r2SCAN predicts that Sr_K (10-fold site) in tetragonal K₃PdH₅ (space group P4/mbm, tetragonal) (1/12 substitution) (remark: doubtful: the moment doesn't fit the electron count, so bands are partly filled on this k-mesh) has a total spin moment m_s of the cell of 0.591 μ_B and a highest spin moment of any atom of 0.026 μ_B.